Simulation summary

## HfTaWMo (space group Cmm2, #35)
DFT-PBEsol results
N(E) within ~0.2 eV of EF: 0.986 states/eV per atom
mean carrier speed at the Fermi energy: 4.423 10⁵ m/s
modulus of rigidity (Hill average): 67.48 GPa
Young's modulus (Voigt–Reuss–Hill average): 182.9 GPa
Drude ħω_p (rms average over x, y and z): 6.838 eV
(ρλ)_avg over directions: 6.632 10⁻¹⁶ Ω m²

## Sc3Sb2S (space group P-3m1, #164)
DFT-r2SCAN results
N(E) within ~0.2 eV of EF: 0.331 states/eV per atom
Drude ħω_p (rms average over x, y and z): 3.230 eV
in-plane Drude plasma frequency: 3.643 eV
Drude ħω_p (c-axis component): 2.183 eV
(ρλ)_avg over directions: 25.51 10⁻¹⁶ Ω m²
ρλ figure of merit for basal-plane transport: 20.19 10⁻¹⁶ Ω m²

## delafossite CuScO2 (space group R-3m)
DFT-PBEsol results
N(E) within ~0.2 eV of EF: 0.809 states/eV per atom
mean carrier speed at the Fermi energy: 2.007 10⁵ m/s
degree of spin polarisation around EF: -45.53 %
maximum spin magnetic moment on a single atom: 0.672 μB

## CrB4 (space group Immm), -1.6% biaxial strain in the (001) plane
DFT-r2SCAN results
N(E) within ~0.2 eV of EF: 0.080 states/eV per atom
strain energy: 8.116 meV/atom
average in-plane stress (tensile positive): -11.52 GPa

## Mg2ScZrAu2Ag2 (space group P-4m2, #115)
rSCAN results
N(E) within ~0.2 eV of EF: 0.561 states/eV per atom

## CoPdSn4 (space group P4/mmm, #123)
DFT (LDA) results
N(E) within ~0.2 eV of EF: 0.432 states/eV per atom

## Hg2SeTe (space group Pmmn)
SOGGA11 results
remark: doubtful
N(E) within ~0.2 eV of EF: 0.433 states/eV per atom

## SrRhP (space group P6_3/mmc, #194)
DFT-PBEsol results
N(E) within ~0.2 eV of EF: 0.835 states/eV per atom
modulus of rigidity (Hill average): 32.12 GPa
Young's modulus (Voigt–Reuss–Hill average): 86.38 GPa
elastic constant C11: 174.7 GPa
elastic constant C12: 123.4 GPa
elastic constant C13: 47.65 GPa

## Ti2TaAu (space group Ama2, #40), keeping the Ti2VAu lattice
BEEF-vdW results
remark: doubtful: the average over energy may be far from the value at the Fermi level itself, and can even change the other way
N(E) within ~0.2 eV of EF: 0.685 states/eV per atom

## TiVW2 (space group P4/mmm)
DFT (LDA) results
N(E) within ~0.2 eV of EF: 1.197 states/eV per atom
mean carrier speed at the Fermi energy: 4.582 10⁵ m/s

## TaNbCN (space group Imm2, #44)
DFT (LDA) results
N(E) within ~0.2 eV of EF: 0.573 states/eV per atom
mean carrier speed at the Fermi energy: 3.237 10⁵ m/s
Drude ħω_p (rms average over x, y and z): 4.320 eV
(ρλ)_avg over directions: 9.593 10⁻¹⁶ Ω m²

## VCr3 (space group Immm, #71)
HSE12s results
N(E) within ~0.2 eV of EF: 0.426 states/eV per atom
mean carrier speed at the Fermi energy: 6.354 10⁵ m/s

## La2Ni2Sn (space group Immm, #71)
DFT-r2SCAN results
N(E) within ~0.2 eV of EF: 0.525 states/eV per atom
Drude ħω_p (rms average over x, y and z): 2.821 eV
(ρλ)_avg over directions: 25.86 10⁻¹⁶ Ω m²

## YScNi2Al4 (space group Amm2, #38)
r2SCAN-L results
N(E) within ~0.2 eV of EF: 0.459 states/eV per atom

## Cr2IrAu5 (space group I4/mmm)
r2SCAN+rVV10 results
N(E) within ~0.2 eV of EF: 0.526 states/eV per atom
degree of spin polarisation around EF: 68.56 %
maximum spin magnetic moment on a single atom: 3.799 μB

## Al4NAs3 (space group Amm2, #38)
r2SCAN+D3(BJ) results
N(E) within ~0.2 eV of EF: 0.074 states/eV per atom

## VSTe (space group P-6m2)
DFT (LDA) results
N(E) within ~0.2 eV of EF: 1.030 states/eV per atom
degree of spin polarisation around EF: -8.62 %
maximum spin magnetic moment on a single atom: 0.514 μB

## RuIrGe2 (space group P4/mmm), on the lattice of RuNiGe2
DFT-HSE06 results
N(E) within ~0.2 eV of EF: 0.425 states/eV per atom
mean carrier speed at the Fermi energy: 5.660 10⁵ m/s

## W2NbC2Si (space group Cm, #8)
DFT-HSE06 results
N(E) within ~0.2 eV of EF: 0.401 states/eV per atom

## WNi3In2 (space group P4/mmm, #123), keeping the WNi3Mg2 lattice
DFT-PBEsol results
N(E) within ~0.2 eV of EF: 0.648 states/eV per atom

## MgYScCo2 (space group I-4m2, #119)
AM05 results
N(E) within ~0.2 eV of EF: 0.596 states/eV per atom

## SrNb2Si2C (space group P4/mmm, #123)
DFT-PBEsol results
N(E) within ~0.2 eV of EF: 0.506 states/eV per atom
modulus of rigidity (Hill average): 83.17 GPa
Young's modulus (Voigt–Reuss–Hill average): 207.6 GPa
elastic constant C11: 305.9 GPa
elastic constant C12: 90.87 GPa
elastic constant C13: 65.42 GPa

## InGe (space group Fd-3m, #227)
DFT-PBEsol results
N(E) within ~0.2 eV of EF: 0.521 states/eV per atom

## Ru2O2IBr3 (space group P1, #1), keeping the Nb2O2IBr3 lattice
optB88-vdW results
N(E) within ~0.2 eV of EF: 0.526 states/eV per atom

## ZrOsGe (space group P-62m)
r2SCAN+SOC results
N(E) within ~0.2 eV of EF: 0.441 states/eV per atom

## GdIr2Ga2 (space group I4/mmm, #139)
DFT-HSE06 results
N(E) within ~0.2 eV of EF: 0.387 states/eV per atom
degree of spin polarisation around EF: -12.04 %
maximum spin magnetic moment on a single atom: 7.147 μB

## full-Heusler MgPd2Sb
WC results
N(E) within ~0.2 eV of EF: 0.318 states/eV per atom
mean carrier speed at the Fermi energy: 8.024 10⁵ m/s

## YRh2B2 (space group Fddd, #70)
LAK results
N(E) within ~0.2 eV of EF: 0.391 states/eV per atom

## Cu2Co2PtNi (space group P4/mmm, #123)
DFT-HSE06 results
N(E) within ~0.2 eV of EF: 0.351 states/eV per atom
degree of spin polarisation around EF: -32.36 %
maximum spin magnetic moment on a single atom: 2.348 μB

## Nb2VRh (space group P4/mmm, #123), (001) in-plane biaxial strain of +1.5%
DFT (LDA) results
N(E) within ~0.2 eV of EF: 0.916 states/eV per atom
mean carrier speed at the Fermi energy: 2.930 10⁵ m/s

## TiAl2 (space group P2_1/m, #11)
DFT-PBEsol results
remark: doubtful: it relaxed to a cell whose proportions differ from the given one's by over 8%
N(E) within ~0.2 eV of EF: 0.718 states/eV per atom
Drude ħω_p (rms average over x, y and z): 3.636 eV
(ρλ)_avg over directions: 13.36 10⁻¹⁶ Ω m²

## TiZrGe (space group I4/mmm), on the lattice of TiVGe
vdW-DF-C09 results
N(E) within ~0.2 eV of EF: 0.454 states/eV per atom